{"formula": "ordered Sn₀.₆₂₅Si₀.₃₇₅", "sg": "P3m1", "xc": "PBEsol", "mean atomic volume [Å³/atom]": 29}